* CaAlGe (space group P-6m2): r2SCAN meta-GGA width of the transparency window above the lowest plasmon 0.00 eV, hyperbolic bandwidth 0.12 eV, C*ab 8, CIE L* 69, CIELAB red–green component -7, CIELAB b* -4
* RbHfS2 (space group P6_3/mmc): r2SCAN+rVV10 width of the transparency window above the lowest plasmon 0.53 eV, hyperbolic bandwidth 1.23 eV, C*ab 14, CIE L* 46, CIELAB red–green component -6, CIELAB b* -12
* SrCaN (space group R3m): r2SCAN meta-GGA width of the transparency window above the lowest plasmon 0.35 eV, hyperbolic bandwidth 0.88 eV, C*ab 7, CIE L* 53, CIELAB red–green component 4, CIELAB b* -6
* CsScBrCl2 (space group Cmcm): r2SCAN+rVV10 width of the transparency window above the lowest plasmon 3.84 eV, hyperbolic bandwidth 1.39 eV, C*ab 7, CIE L* 30, CIELAB red–green component 7, CIELAB b* -1